Simulation summary

When the (110) surface of ScNi4Si (Cmmm) is calculated with RPBE, the adsorption energy of intact N2 (RPBE) is -1.24 eV.
When CsNb3O6 (R-3) is calculated with r2SCAN+rVV10, the Debye sound velocity is 2.53 km s⁻¹, the maximum speed of sound in any direction is 7.76 km s⁻¹, the min. single-crystal sound speed (all directions) is 1.36 km s⁻¹, the polycrystalline acoustic impedance is 26.1 MRayl and the amorphous limit of the lattice thermal conductivity at 300 K from the Cahill model is 0.83 W m⁻¹ K⁻¹.
We ran r2SCANh on La8AgGa15O36 (P2) and found that its heat of formation is -2.5 eV atom⁻¹.
We ran r²SCAN on ScPtGa2 (Cmcm) and found that its theoretical density is 9.34 g cm⁻³, its energy above the convex hull of competing phases is -37 meV atom⁻¹, its atomization energy per atom is 4.80 eV atom⁻¹ and its DOS at EF is 0.35 per eV per atom.
When Zn2InAsSe2 (Pmn21) is calculated with r2SCAN+rVV10, the average volume per atom is 24 Å3/atom.
When interstitial hydrogen in Ni6PtSb (Fm-3m) is calculated with r²SCAN (remark: in a cell of 8 atoms), the Eb of one added H atom is 0.04 eV and the V(host + one H atom) − V(host) is 0.5 Å³.
When La11Se12S4 (P-4) is calculated with GGA-PBEsol, the theoretical density is 6.19 g cm⁻³, the energy above the convex hull of competing phases is 7 meV atom⁻¹ and the DOS at EF is 0.35 per eV per atom.
When the (111) face of (CO2)(TeF6) (P-1) is calculated with r2SCAN+rVV10, the surface energy is 0.1 J/m^2.